| Formula | System | Functional | Remark | Result |
|---|---|---|---|---|
| bond scission step SiH3Cl* → SiH2Cl* + H* on the Ni/Si-terminated (111) facet of NiSi decorated with Ni adatoms at 7.8 nm⁻² | periodic surface cell of 1.16 square nanometres | optB88-vdW//rev-vdW-DF2 | the same calculation in rev-vdW-DF2 missed its lab check on clean surfaces' barriers; an adsorbed state may be short-lived; the saddle is mainly another motion than the bond's breaking | reverse activation barrier from the separately adsorbed products 0.97 eV |
| surface reaction SiCl2(a) → SiCl(a) + Cl(a) on the Si termination of Mo3Si(110) in the presence of 14.8 preadsorbed Si atoms per nm² | periodic surface cell of 1.35 square nanometres | optB88-vdW//rev-vdW-DF2 | the same calculation in rev-vdW-DF2 missed its lab check on clean surfaces' barriers; the surface itself rearranges; the layer rearranges into a higher form than its reference, and a lower one may exist; the layer has a lower arrangement that the search missed | reverse activation barrier from the separately adsorbed products 0.72 eV |
| elementary step SiH3Cl* → SiH2Cl* + H* on CoSi(100) (Co/Si termination, PF3 precoverage 4.3 nm⁻²) | periodic surface cell of 1.17 square nanometres | RPBE//rev-vdW-DF2 | - | reverse activation barrier from the separately adsorbed products 0.10 eV; energy of the transition state relative to the gas-phase reactant 0.20 eV; energy of the transition state less that on the clean surface, both relative to the gas 0.59 eV |
| formation of OOH* and H* from H2O2* on the Ir(111) slab with EtCp preadsorbed at a surface density of 1.9 nm⁻² | periodic surface cell of 1.61 square nanometres | r2SCAN+rVV10//rev-vdW-DF2 | the same calculation in rev-vdW-DF2 missed its lab check on clean surfaces' barriers; an adsorbed state may be short-lived | reverse activation barrier from the separately adsorbed products 0.46 eV |
| the reaction HCOOH* → CHOH* + O* on Ru(10-15) precovered with 1.2 dmbd per nm² | 1.69 nm² cell, dmbd: 2,3-dimethylbutadiene | RPBE//rev-vdW-DF2 | - | reverse activation barrier from the separately adsorbed products 1.50 eV |
| loss of one H atom from adsorbed CH3CH2OH to the Mo(110) surface, leaving CH2CH2OH* and H*, at an oxygen precoverage of 10.7 atoms per nm² | periodic surface cell of 1.12 square nanometres | optB88-vdW//rev-vdW-DF2 | the same calculation in rev-vdW-DF2 missed its lab check on clean surfaces' barriers; the layer rearranges into a lower form than its reference; the layer has a lower arrangement that the search missed; the layer rearranges into a higher form than its reference, and a lower one may exist | reverse activation barrier from the separately adsorbed products 1.00 eV |
| the reaction Si2H6* → 2 SiH3* on Ni-terminated δ-Ni2Si(100) (axes b < a < c) precovered with 5.7 CO per nm² | 1.05 nm² cell | RPBE//rev-vdW-DF2 | the layer rearranges into a higher form than its reference, and a lower one may exist | reverse activation barrier from the separately adsorbed products 1.36 eV; energy of the transition state relative to the gas-phase reactant 0.30 eV; energy of the transition state less that on the clean surface, both relative to the gas 1.53 eV |